DFT results

formula  theory  remark  result
aluminum antimonide (110) (F-43m)/tantalum pentoxide (100) (C2/c)  r²SCAN+rVV10 with HSE06 band edges  -  valence-band offset (AlSb minus Ta2O5) 4.07 eV; conduction-band offset (AlSb minus Ta2O5) 0.93 eV
InGaSb2(100) (P-4m2) [zincblende (110)]/silver iodide (110) (F-43m)  r²SCAN+rVV10 with HSE06 band edges  not checked against measurements  valence-band offset (InGaSb2 minus AgI) 1.18 eV; conduction-band offset (InGaSb2 minus AgI) -0.98 eV